| Crystal | Symmetry | Functional | Result |
|---|---|---|---|
| HfPd2Hg intermetallic | P4/nmm, #129 | r2SCAN+rVV10 | E_f -0.6 eV per atom |
| titanium vanadium rhenium nitride (TiVRe10N6) | P3m1, #156 | r²SCAN | modulus of rigidity (G) 239 GPa; E 596 GPa |